Simulation summary

Crystal & Space group & Functional & Maximum absolute local magnetic moment on Fe (atomic-sphere integration) [Bohr magnetons] & Maximum absolute local magnetic moment on V (atomic-sphere integration) [Bohr magnetons] \\
\hline
Li3FeV(PO4)2F2 & P-1 & HSE06 & 3.48 & 1.55 \\